At the r2SCAN0 level, C4H5N3O5 (P-1) shows a calculated band gap of 4.5 eV.